Simulation summary

Cr1 Nb3 Zr2 in #166; PET-OMat-S (machine-learned potential); Voigt–Reuss–Hill shear modulus: 39.11 GPa; Young's modulus (Voigt–Reuss–Hill average): 107.5 GPa; elastic modulus C11: 199.5 GPa; elastic modulus C12: 119.2 GPa; elastic modulus C13: 115.0 GPa; elastic modulus C33: 190.0 GPa